Simulation summary

r2SCAN+rVV10 run on 6-cation-layer free-standing (0001) slab of hexagonal wurtzite AlN (P63mc), 2×2 cell, with 1 × (F⁻ added on the positive face and H⁺ added on the negative face) per 33 Å² cell, faces named by its polarization as cut (remark: not checked against measurements; the film left that phase as it relaxed, and what it became depends on the search) finished: excess stress per face along the cell's 6.20 Å edge (positive if tensile) = -1.95 N/m, excess stress per face perpendicular to the cell's 6.20 Å edge (positive if tensile) = -2.39 N/m, magnitude of the shear excess stress per face along the cell's 6.20 Å edge = 0.38 N/m